Simulation summary

Formula & Method & Base-10 logarithm of the limiting high-pressure rate constant k$_{∞}$ in cm³ molecule⁻¹ s⁻¹ at 100 °C & Base-10 logarithm of the limiting high-pressure rate constant k$_{∞}$ in cm³ molecule⁻¹ s⁻¹ at 200 °C & Base-10 logarithm of the limiting high-pressure rate constant k$_{∞}$ in cm³ molecule⁻¹ s⁻¹ at 300 °C & Base-10 logarithm of the limiting high-pressure rate constant k$_{∞}$ in cm³ molecule⁻¹ s⁻¹ at 400 °C \\
\hline
gas-phase abstraction Sb(N(CH$_{3}$)$_{2}$)3 + CH$_{3}$ → Sb(CH$_{3}$NCH$_{2}$)(N(CH$_{3}$)$_{2}$)2 + CH$_{4}$ & transition-state theory with Eckart tunneling on ωB97M-V//ωB97X-D3(BJ) & -17.3 & -16.4 & -15.9 & -15.4 \\